First-principles data

Formula & Space group & Case & Theory & Reductive stability limit versus calcium metal [V] & Gravimetric calcium storage capacity in the initial reduction step [mAh/g] & Anodic limit vs. Ca [V] & Specific capacity for calcium removal in the first oxidation step [mAh/g] \\
\hline
Ca3Ru2O7 & Cmc21 & metal: Ca & r2SCAN & 2.23 & 494 & 2.57 & 74 \\